Simulation summary

According to r2SCAN meta-GGA, Sc2CuAu in P4/mmm has a calculated density of 7.936 g/cc, an average nearest-neighbor distance ⟨d_NN⟩ of 2.877 Å, a mean bond length at the Au site for 8-fold coordination of 2.877 Å and a mean bond length at the Cu site for 8-fold coordination of 2.877 Å.

At the HSE06 hybrid DFT level, zinc-blende SiGe in F-43m (+0.5% biaxial strain in the (001) plane) shows a computed bandgap energy of 1.04 eV. When Si0.5Ge0.5 (alloy, amorphous) is measured, the optical gap is 1.43 eV (film, hydrogenated a-Si,Ge:H, about 50 at.% Ge, magnetron sputtered, Tauc plot).

According to DFT (PBEsol), In2GaN3 in Immm (remark: without LO-TO splitting) has a maximum zone-center phonon frequency (no LO-TO splitting) of 538 cm-1.

According to GW (G0W0@PBE), antifluorite Li2Te (+2.4% uniaxial strain along [111]) has a computed bandgap energy of 3.59 eV.

At the revTPSS level, rock-salt TaC (at 8 GPa) shows a near-Fermi-level density of states (DOS, window half-width ≈ 0.2 eV) of 0.300 states/eV per atom and an average v_F of 10.03 10⁵ m/s.

According to DFT (PBEsol), WMoCAl in P3m1 has a Debye temperature Θ_D from the average sound velocity of 483.7 K.

At the SCAN level, delafossite AgInO2 in R-3m (+1% biaxial strain in the (0001) plane) shows a strain energy E_s of 1.188 meV per atom and a half-trace of the in-plane stress tensor (compression negative) of 2.002 GPa.

At the DFT (PBEsol) level, ordered Mg0.5Zn0.5O in P-4m2 (+1% biaxial strain in the (100) plane) shows an atomic volume of 11.9 A^3/atom.